DFT results

hafnium germanate (Cmmm, No. 65) by PBE => cell parameter a 6.564 Å, lattice parameter b 6.700 Å, unit-cell edge length c 3.074 Å
SrCaPBr (P4/mmm), (110) surface, 9.2 Å film by r²SCAN => E_vac − E_CBM 2.50 eV
InCuSSe(11-20) (P3m1, No. 156), 8.0 Å film by MS2 => VBM depth below vacuum 5.14 eV
Co9RhIr2 (P-62m, No. 189) by r²SCAN (remark: doubtful: it includes the strain energy of another functional's geometry) => enthalpy of formation 0.04 eV atom⁻¹
Cd2ZnSeTe2 (Imm2), Cu substituting for Zn, 1 in 5 by PBEsol (remark: doubtful) => total spin moment per cell 0.249 μB, maximum local spin moment 0.067 μB
wurtzite ZnSe (P63mc), (10-10) surface, 6.9 Å film by HSE06@PBE => theoretical Eg 2.87 eV [expt.: bulk ZnSe (wurtzite, P63mc): band gap 2.83 eV (300 K, direct)]
ilmenite-type manganese metagermanate (R-3, No. 148), tin atom occupying a germanium lattice site, 1 in 8 by r²SCAN => total spin moment per cell 0.001 μB, maximum local spin moment 4.514 μB
HgPd3 (P63/mmc, No. 194) by PET-OMAD-S (machine-learned potential) => cell volume per atom 15.7 Å3/atom
GaAlPSb (P3m1), neutral P-on-Ga antisite, 36-atom cell, from the pure elements by revTPSS (remark: doubtful: it includes the strain energy of another functional's geometry) => E_f 2.12 eV
1T-titanium(IV) selenide by rVV10 => DOS near EF (about ±0.4 eV) 0.329 states/eV per atom
zircon (ZrSiO4), (110)-oriented surface, 7.0 Å film by r²SCAN => surface energy per unit area 1.42 J/m²
CrB4 (Immm), (110) surface, 7.2 Å film by LDA (remark: doubtful) => theoretical Eg 0.00 eV
Si8Ge3C (Pm, No. 6) by PET-MAD-S 1.6 (machine-learned potential) => cell volume per atom 18.4 Å3/atom
beta-tellurium(VI) oxide(11-20), 12.6 Å film by PBE+D4 (remark: doubtful: it includes the strain energy of another functional's geometry) => surface energy per unit area 1.17 J/m²
WNbS3Se (P3m1, No. 156), neutral tungsten interstitial, 24-atom cell by GFN1-xTB (tight binding) => DOS near EF (about ±0.4 eV) 0.466 states/eV per atom
alpha-gallium sesquioxide(0001) (R-3c, No. 167), 4.5 Å film by PBE+D3(BJ) (remark: doubtful: it includes the strain energy of another functional's geometry) => surface energy per unit area 1.29 J/m²